## tetragonal Zn5LaSr4 (space group P4/mmm, #123)
r²SCAN results
magnetisation μ_0M: 0.011 T
spin polarization at E_F: 2 %

## hexagonal AuPdSr2Sb2 (space group P-6m2, #187)
r2SCAN+rVV10 results
bulk modulus B_0: 60 GPa

## orthorhombic Ni2YCa (space group Amm2, #38)
r²SCAN results
average Bader charge of Ca: 1.28 e
average Bader charge of Y: 1.48 e
average Bader charge of Ni: -1.38 e

## hexagonal Zr5Ge3O (space group P6_3/mcm, #193)
r²SCAN results
zirconium 4d density of states at the Fermi energy per eV per zirconium atom: 0.71
germanium 4s density of states at the Fermi energy per eV per germanium atom: 0.006
germanium 4p density of states at the Fermi energy per eV per germanium atom: 0.10
oxygen 2p density of states at the Fermi energy per eV per oxygen atom: 0.095